Calculated properties

wurtzite AlN, (10-10) plane strained biaxially by -2.4% by DFT-PBEsol → minimum optical phonon frequency ω_min at the Γ point (imaginary modes negative) 233.8 cm-1, mean high-frequency relative permittivity 4.524 [measured: unstrained AlN (P63mc): electronic permittivity 4.6]
Cu2 Se1 Te1 (space group P-6m2, no. 187), [0001] axis strained uniaxially by -1.6% by PET-OMAD-S (machine-learned potential) → minimum optical phonon frequency ω_min at the Γ point (imaginary modes negative) 92.58 cm-1
C3 Si3 Sn2 (space group P3m1, no. 156) by MACE-MPA-0 (machine-learned potential) → minimum optical phonon frequency ω_min at the Γ point (imaginary modes negative) 49.67 cm-1
Ba2 O3 Sr1 (space group P-3m1, no. 164) by SevenNet-l3i5 (machine-learned potential) → minimum optical phonon frequency ω_min at the Γ point (imaginary modes negative) 55.30 cm-1
RuTe2 (space group Pa-3) by PET-OMat-S (machine-learned potential) → minimum optical phonon frequency ω_min at the Γ point (imaginary modes negative) 92.33 cm-1
Nb1 Se8 W3 (space group P-6m2, no. 187), (0001) plane strained biaxially by +2% by rVV10 → minimum optical phonon frequency ω_min at the Γ point (imaginary modes negative) 13.50 cm-1
Cu1 Mg1 O2 (space group Cm, no. 8) by MACE-MPA-0 (machine-learned potential) → minimum optical phonon frequency ω_min at the Γ point (imaginary modes negative) 80.79 cm-1
2H-CuInO2 (space group P6_3/mmc, no. 194) by PET-OMAD-S+D3(BJ) (machine-learned potential) → minimum optical phonon frequency ω_min at the Γ point (imaginary modes negative) 29.22 cm-1
Al1 N2 Sb1 (space group Pmc2_1, no. 26) by PET-OMat-S (machine-learned potential) → minimum optical phonon frequency ω_min at the Γ point (imaginary modes negative) 88.47 cm-1
CdZn3S3Se (space group P3m1) by PET-MAD-S 1.6+D3(BJ) (machine-learned potential) → minimum optical phonon frequency ω_min at the Γ point (imaginary modes negative) 36.84 cm-1
Na4LiBr5 (space group I4/mmm) by DFT-PBEsol → minimum optical phonon frequency ω_min at the Γ point (imaginary modes negative) 31.46 cm-1
Ni1 Se1 (space group P4_2/mmc, no. 131) by DFT-r2SCAN → minimum optical phonon frequency ω_min at the Γ point (imaginary modes negative) 130.6 cm-1
Ni1 Pt1 W2 (space group Pmmm, no. 47) by PET-OMat-S (machine-learned potential) → minimum optical phonon frequency ω_min at the Γ point (imaginary modes negative) 76.07 cm-1
HfSSe (space group C2/m), at 3 GPa by rev-vdW-DF2 → minimum optical phonon frequency ω_min at the Γ point (imaginary modes negative) 58.33 cm-1
Zn2STe (space group P-4m2), -2.25% biaxial strain in the (110) plane, other dimensions held by Stillinger-Weber (force field) → minimum optical phonon frequency ω_min at the Γ point (imaginary modes negative) 121.2 cm-1
Ge1 Hf2 O8 Si1 (space group Cmmm, no. 65) by MACE-MPA-0 (machine-learned potential) → minimum optical phonon frequency ω_min at the Γ point (imaginary modes negative) 54.71 cm-1